DFT results

orthorhombic indium monosulfide | r²SCAN | G_VRH: 19.99 GPa | aggregate Young's modulus Y (VRH): 48.73 GPa | ν_VRH: 0.219 | polycrystalline longitudinal sound velocity: 3.364 km/s | v_t (polycrystal): 2.018 km/s | Debye temperature from elastic wave velocities: 227.8 K
Ti4In5AgAl6 intermetallic (Fmmm, No. 69) | MACE-MPA-0 (machine-learned potential) | K_0: 84 GPa
ordered Mg0.5Cd0.5S (P-4m2, No. 115), Zn substitutional on Mg, 1 in 8 | vdW-DF2 | computed widest gap in the density of states around E_F: 2.128 eV | computed E_LUMO − E_HOMO: 2.128 eV
Ni6AgBi (P4/mmm) | r2SCAN+rVV10 | density of states within about 0.4 eV of the Fermi energy: 0.918 states/eV per atom | near-E_F spin polarization: -51.58 % | max. atomic spin moment m_s: 0.436 Bohr magnetons
Hf5NbIn2 (C2/m), Mg substituting for In, 1 in 8 | HSEsol | density of states within about 0.4 eV of the Fermi energy: 0.608 states/eV per atom
ZrSe2I2 (C2/m, No. 12) | rVV10 | K_0: 21 GPa
ilmenite-type zinc metastannate, Re substitutional on Zn, 1 in 8 | r²SCAN | unit-cell parameter a: 5.341 Å | c lattice constant: 14.16 Å | average distance from the dopant site to its 6 nearest neighbors: 2.043 Å | relative variation of the volume per atom: 2.339 %
Ta2Pd18In3Ga (I4/mmm) | HSE03 | computed band gap: 0.00 eV
HgGeSe (P3m1, No. 156), (11-20) facet, 7.9 Å film | PBEsol | computed lowest direct bandgap: 0.713 eV
Ni3Sn-type Ni3In, W substitutional on Ni, 1 in 18 | PBEsol | density of states within about 0.4 eV of the Fermi energy: 0.966 states/eV per atom | total spin magnetic moment of the cell: 0.000 Bohr magnetons | max. atomic spin moment m_s: 0.000 Bohr magnetons
Fe5Pt2PdNi2 intermetallic (P4/mmm, No. 123) | r²SCAN (remark: doubtful: it includes the strain energy of another functional's geometry) | enthalpy of formation: -0.16 eV per atom
indium gallium aluminum antimonide InGa3Al3Sb7 (P1, No. 1), neutral vacancy on the Sb sublattice (site 4 of 7), 28-atom cell, from the pure elements | r2SCAN+D3(BJ)-ATM | ΔE_f: 3.29 eV
Ag2AuIn (P3m1), (11-20) surface, 9.0 Å film | WC (remark: doubtful: it includes the strain energy of another functional's geometry) | surface energy per unit area: 0.92 J/m^2
Rh2CuAl (Fm-3m), Mn substituting for Cu, 1 in 8 | PBEsol | energy of substitution: -0.71 eV
CrPO5 (P4/n, No. 85), sheet, 1 layer | r2SCAN+rVV10 | cleavage energy E_cl: 0.41 J/m^2
YbPb intermetallic (P4/mmm, No. 123), (110) facet, 12.5 Å film | r²SCAN | surface energy per unit area: 0.61 J/m^2
L12 MnPt3, (311) facet, 4.7 Å film | HSE06 (remark: doubtful: the result may have an error that comes from the set-up or the analysis) | max. atomic spin moment m_s: 4.356 Bohr magnetons
hafnium tantalum carbide HfTa3C3 (R3m, No. 160), Ti substitutional on Ta (site 3 of 3), 1 in 12 | PBEsol | energy of substitution: -0.08 eV
ordered ZnS0.75Te0.25 (P-4m2, No. 115), neutral O at an interstitial site, 32-atom cell, from the pure elements | optB86b-vdW (remark: doubtful: it includes the strain energy of another functional's geometry) | ΔE_f: -0.60 eV
Ti2GaC MAX phase, Pt substitutional on Ti, 1 in 16 | PBEsol+DMFT | highest long-lived on-site d-electron moment in the paramagnetic (PM) phase: 0.092 Bohr magnetons | highest instantaneous on-site magnetic moment of the d electrons: 1.556 Bohr magnetons
wurtzite AlN (P63mc) | r2SCAN+rVV10 | computed widest gap in the density of states around E_F: 4.836 eV | computed E_LUMO − E_HOMO: 4.836 eV; vs experiment: band gap = 6.28 eV
Mg3Y2 (P4/mmm), (110) surface, 5.3 Å film | PBEsol | surface energy per unit area: 0.94 J/m^2
La3YPo4 (Pm-3m, No. 221) | PET-MAD-S 1.6 (machine-learned potential) | enthalpy of formation: -1.39 eV per atom
ordered PbSe0.5Te0.5 (Pmn21, No. 31), (110) facet, 12.6 Å film | HLE16 | E_vac − E_VBM: 5.53 eV